DFT results

Crystal & Space group & Case & Functional & Surface energy [J/m2] \\
\hline
N2 Ti5 & C2/c, monoclinic & (510) surface plane & r2SCAN meta-GGA & 2.28 \\